DFT results

BiInO3 in Pnma, (001) surface, 5.6 Å film by r²SCAN => electron affinity 2.79 eV
Ta₂AlO₆ (100) surface in #136, 9.3 Å film by HSE => electron affinity 3.64 eV
WSnS3Te in Imm2, (010) surface, 8.7 Å film by r²SCAN => electron affinity 4.57 eV
Bi₂STeI₂, iodine-site bromine (site 2 of 2) in a sheet, 1 in 12 by HSEsol (remark: doubtful) => electron affinity 4.75 eV
Cs₂GeSeTe (010) surface in #11, 8.8 Å film by MGGAC => electron affinity 1.88 eV
PtS₂ in #166, isolated sheet, 3 layers by HSE06+D3 => electron affinity 4.50 eV
Cs₂SnBrI₃ (100) surface in #71, 11.5 Å film by HSE => electron affinity 3.11 eV
LiMnF₄ (010) surface in #14, 9.3 Å film by LDA+U => electron affinity 6.11 eV
InSb (101) surface in #136, 12.0 Å film by GGA-PBEsol => electron affinity 4.14 eV; vs expt.: InSb (cubic, F-43m): electron affinity 4.59 eV
KYO₂ (11-20) surface in #194, 8.6 Å film by N12-SX => electron affinity 1.02 eV
MgCd₃Se₃Te (11-20) surface in #156, 6.5 Å film by r²SCAN => electron affinity 3.66 eV
Hg₂Zn₂S₃Se (010) surface in #8, 6.0 Å film by GGA-PBEsol => electron affinity 4.19 eV
MgHg₂Zn₂Te₅ (100) surface in #44, 4.4 Å film by HSE => electron affinity 3.29 eV
Rb₂AgRhCl₆ (110) surface in #225, 10.5 Å film by HSE => electron affinity 5.36 eV
YHBrI in #160, isolated sheet, 2 layers by HSE06+D3 (remark: doubtful) => electron affinity 2.71 eV
RbCaSb, (100)-cut slab, about 11 Å thick, with Sr for the outermost Ca by HSE => electron affinity 1.82 eV
KAsSeO₆ (11-20) surface in #149, 4.8 Å film by MS-B86bl => electron affinity 3.18 eV
Li2PbO3 in C2/c, (010) surface, 13.9 Å film by r²SCAN => electron affinity 4.10 eV
CsZnI₃ (001) surface in #12, 12.3 Å film by HSEsol => electron affinity 2.11 eV
In₂SeS in #186, isolated sheet, 2 layers by MS-B86bl => electron affinity 4.19 eV
RbPtO₆I (11-20) surface in #149, 5.2 Å film by HSE => electron affinity 4.18 eV
Sb₂STe₂, isolated sheet by rSCAN (remark: doubtful) => electron affinity 4.55 eV
HfZrS₄ in #12, isolated sheet, 2 layers by rVV10 => electron affinity 5.39 eV
RbK₄F₅ (110) surface in #12, 10.8 Å film by GGA-PBEsol => electron affinity 1.00 eV